We ran r2SCAN+rVV10 on AgCdInCl6 [P-31c] and found that its quadrupole coupling size (In) is 10.0 MHz, its highest NQR line (In) is 1.67 MHz, its field gradient Vzz (Cl) is -11.9 ×10²¹ V/m², its field gradient's asymmetry (Cl) is 0.60, its quadrupole coupling size (Cl) is 23.5 MHz and its highest NQR line (Cl) is 12.4 MHz. When Sb4 Ta1 V1 [Cm, No. 8] is calculated with r2SCAN (remark: With all its spins parallel, the crystal lies 0.41 meV per spin above this order in r2SCAN, which is far less than in the model. So its spins don't follow the model, and none of these values can be relied on), the mean spins within spheres (V) is 0.53 μB.